## Pt1 S3 Se1 Sn1 (Cm, No. 8), Se-site P (next to 3 Sn), 1/6 substitution
vdW-DF-cx results
remark: doubtful: it includes the strain energy of another functional's geometry
ΔE_sub: 1.66 eV

## silicon disulfide (P21/c, No. 14), Si-site Sb, 1/12 substitution
DFT (LDA) results
remark: doubtful: it includes the strain energy of another functional's geometry
ΔE_sub: 2.83 eV

## Pt2 Sc1 (Fddd, No. 70), Pt-site Zn (next to 6 Pt and 6 Sc), 1/16 substitution
DFT-PBEsol results
ΔE_sub: 0.89 eV

## Hf4 Se10 Ta1 (P-1, No. 2), Hf-site Ti (site 1 of 2), 1/8 substitution
SCAN+rVV10 results
remark: doubtful: it includes the strain energy of another functional's geometry
ΔE_sub: 0.61 eV

## hcp gold (P63/mmc, No. 194), substitutional Cu, 1/36 substitution
optB86b-vdW results
remark: doubtful: it includes the strain energy of another functional's geometry
ΔE_sub: -0.02 eV

## hexagonal gallium(III) sulfide, Ga-site Rh (site 2 of 2), 1/12 substitution
DFT-r2SCAN results
ΔE_sub: 1.93 eV

## In1 Ni3 (Pm-3m, No. 221), In-site Sn, 1/8 substitution
BLYP results
remark: doubtful: it includes the strain energy of another functional's geometry
ΔE_sub: -0.15 eV

## face-centered cubic palladium, substitutional Ge, 1/27 substitution
r2SCAN-L results
remark: doubtful: it includes the strain energy of another functional's geometry
ΔE_sub: -1.48 eV

## SrAg7Zn5 (C2), Ga substituting for Zn (next to 6 Ag and 4 Zn), 1 in 10
SevenNet-l3i5 (machine-learned potential) results
ΔE_sub: -0.04 eV

## calcium tungstate (I41/amd, No. 141), O-site F, 1/24 substitution
r2SCAN+rVV10 results
remark: doubtful: it includes the strain energy of another functional's geometry
ΔE_sub: 0.94 eV

## Ba3 O9 Sc4 (R-3m, No. 166), Sc-site Ti (site 2 of 2), 1/12 substitution
r2SCAN+rVV10 results
ΔE_sub: 1.64 eV

## yttrium pentaphosphide (P21/m, No. 11), Y-site Sr, 1/6 substitution
optB88-vdW results
remark: doubtful: it includes the strain energy of another functional's geometry
ΔE_sub: 1.19 eV

## Se4 Ta1 Zr1 (P-3m1, No. 164), Se-site S (next to 3 Ta), 1/16 substitution
PET-OMat-S (machine-learned potential) results
remark: doubtful: it includes the strain energy of another functional's geometry
ΔE_sub: -0.27 eV

## BaScO3 (Pm-3m), In substituting for Sc, 1 in 8
DFT (LDA) results
remark: doubtful: it includes the strain energy of another functional's geometry
ΔE_sub: 5.58 eV

## ordered In0.625Al0.375As (R3m, No. 160), As-site S (site 3 of 8), 1/24 substitution
SevenNet-0 (machine-learned potential) results
ΔE_sub: -0.22 eV

## Y3AlN (Pm-3m), Co substituting for Al, 1 in 7
MACE-MPA-0 (machine-learned potential) results
ΔE_sub: 2.14 eV

## InGa2Al5As8 (Cm), Tl substituting for Al (site 1 of 5), 1 in 10
optB88-vdW results
remark: doubtful: it includes the strain energy of another functional's geometry
ΔE_sub: 1.72 eV

## Au3CuSn4 (P-3m1), Sb substituting for Sn (site 1 of 4), 1 in 24
SevenNet-l3i5 (machine-learned potential) results
ΔE_sub: 0.14 eV

## HgZn3SeTe3 (Amm2), Al substituting for Zn (next to 1 Se and 3 Te), 1 in 12
SG4 results
remark: doubtful: it includes the strain energy of another functional's geometry
ΔE_sub: 0.65 eV

## niobium monosulfide (P-3m1, No. 164), S-site C, 1/18 substitution
MACE-MPA-0 (machine-learned potential) results
ΔE_sub: 1.23 eV

## alpha2-trititanium aluminide, Ti-site Sb, 1/18 substitution
MACE-MPA-0+D3(BJ) (machine-learned potential) results
ΔE_sub: -0.41 eV

## PdAl2 (Fm-3m), Hg substituting for Al, 1 in 32
PET-OMat-S (machine-learned potential) results
ΔE_sub: 1.21 eV

## Cd3 Mg3 S5 Te1 (Cm, No. 8), S-site P (site 3 of 5), 1/15 substitution
PET-OMat-S (machine-learned potential) results
ΔE_sub: 1.66 eV

## α-strontium metasilicate (C2/c, No. 15), Sr-site Ba (site 1 of 2), 1/6 substitution
DFT-r2SCAN results
ΔE_sub: 0.26 eV

## ordered Ta1.5Nb0.5VC3 (P3m1, No. 156), vanadium-site W (site 2 of 2), 1/8 substitution
DFT-PBEsol results
ΔE_sub: 0.96 eV

## BiTlF6 (R-3), Sn substituting for Bi, 1 in 4
DFT-r2SCAN results
ΔE_sub: -0.15 eV

## ZnWO4 (P2/c), Ca substituting for Zn, 1 in 4
DFT-HSE06 results
ΔE_sub: -3.69 eV

## ordered In0.375Ga0.125Al0.5N (P3m1, No. 156), N-site O (site 2 of 8), 1/32 substitution
DFT-HSE06 results
remark: doubtful
ΔE_sub: -1.60 eV

## ScHfIrRh (F-43m), Ag substituting for Rh, 1 in 8
MACE-MPA-0 (machine-learned potential) results
ΔE_sub: 1.76 eV

## ordered Ga3.5Al0.5N3P (P3m1, No. 156), P-site Sn (next to 1 Al and 3 Ga), 1/8 substitution
DFT-r2SCAN results
ΔE_sub: 2.81 eV

## Cu1 Pd9 Zr2 (P4/mmm, No. 123), Zr-site Hf, 1/4 substitution
rev-vdW-DF2 results
remark: doubtful: it includes the strain energy of another functional's geometry
ΔE_sub: -0.27 eV

## orthorhombic PtSi (Pnma), Li substituting for Pt, 1 in 16
DFT-r2SCAN results
ΔE_sub: 1.02 eV